Calculated properties

FeSn$_2$ [I4/mcm] by r2SCAN -> lowest intraband plasma frequency over all polarization directions 2.51 eV, largest principal value of the plasma frequency tensor 2.92 eV, plasma energy along the a direction 2.92 eV, unscreened plasma frequency along b 2.92 eV, unscreened plasma frequency along c 2.51 eV, rms Fermi velocity 5.68 10⁵ m/s